Calculated properties

triclinic K4ICl7 (space group P1, no. 1) was studied in DFT (PBEsol), where its ⟨ε∞⟩ equals 3.523 and its polarization-averaged long-wavelength refractive index equals 1.877.
Ga2Te2S (space group Cc) was studied in GAM, where its ⟨ε∞⟩ equals 6.986 and its polarization-averaged long-wavelength refractive index equals 2.643.
trigonal CaAg2S2 (space group P-3m1, no. 164) was studied in r2SCAN meta-GGA (remark: doubtful), where its ⟨ε∞⟩ equals 6.456 and its polarization-averaged long-wavelength refractive index equals 2.541.
In experiments on CsBr (CsCl type, Pm-3m), the electronic permittivity is 2.8 (infrared reflectivity oscillator fit). In experiments on CsBr (Pm-3m), the refractive index is 1.667 (at 5000 nm). hexagonal cesium bromide (space group P6_3/mmc, no. 194) was studied in r2SCAN meta-GGA, where its ⟨ε∞⟩ equals 2.464, its polarization-averaged long-wavelength refractive index equals 1.570 and its optical birefringence (extraordinary minus ordinary) equals 0.030.
cubic Ba4Po3Te (space group Pm-3m, no. 221) was studied in DFT (PBEsol), where its ⟨ε∞⟩ equals 6.913, its polarization-averaged long-wavelength refractive index equals 2.629 and its optical birefringence (extraordinary minus ordinary) equals 0.000.
In experiments on unstrained PbSiO3 (alamosite, P2/c), the size of the birefringence is 0.021 (single crystal, at 589 nm). In experiments on unstrained PbSiO3 (monoclinic), the refractive index is 1.961 (at 589 nm, single value). PbSiO3 (space group Pm-3m) (-1.5% biaxial strain in the (001) plane) was studied in r2SCAN meta-GGA, where its ⟨ε∞⟩ equals 5.442, its polarization-averaged long-wavelength refractive index equals 2.333 and its optical birefringence (extraordinary minus ordinary) equals -0.012.
Within DFT (PBEsol), tetragonal SrPbCu4O4 (space group I-4m2, no. 119) is found to have a ⟨ε∞⟩ of 8.133 and a polarization-averaged long-wavelength refractive index of 2.852.
triclinic BaBO3 (space group P1, no. 1) was studied in r2SCAN+D3(BJ), where its ⟨ε∞⟩ equals 2.791 and its polarization-averaged long-wavelength refractive index equals 1.671.